Calculated properties

GdAlO3 perovskite (Pnma) by DFT-r2SCAN -> ΔH_f -3.58 eV atom⁻¹ [experiment: formation enthalpy -1785 kJ/mol (perovskite, 298 K)]